Computed values

We ran r2SCAN+rVV10 on the reaction Si-O + H2 → Si-H + H-O of one molecule with one Si-O bond in amorphous phase of Hf2Si2O5N2 (unperturbed host, one bond chosen as typical (1.63 Å): attacked Si coordinated by 1 O and 3 N, leaving O by 2 Si, angle to the bond 132°) (remark: a learned potential made the glass) and found that its net atomic charge on the attacked Si (Bader) is 3.12 e and its partial charge (Bader) on the leaving O is -1.64 e.